First-principles data

- Cd2SSe (Amm2): SevenNet-l3i5 (machine-learned potential) (remark: doubtful: it includes the strain energy of another functional's geometry) formation energy -0.41 eV/atom
- Ba2HfPbO6 (P4/mmm): PBEsol formation energy -2.58 eV/atom
- C2 Mn7 V1 (P4/mmm, No. 123): PBEsol (remark: doubtful: it includes the strain energy of another functional's geometry) formation energy -0.02 eV/atom
- Al1 Ce1 Sn1 (I4$_{1}$md, No. 109): PET-OMat-S (machine-learned potential) formation energy -0.44 eV/atom